At the PBE level, Al6PAs3Sb2 (P3m1) shows a calculated smallest direct gap of 0.365 eV.
At the r²SCAN level, Cd₃Mg₂O₅ (Imm2) (lattice parameters set to Mg₂Cu₃O₅ values) shows a calculated smallest direct gap of 1.083 eV.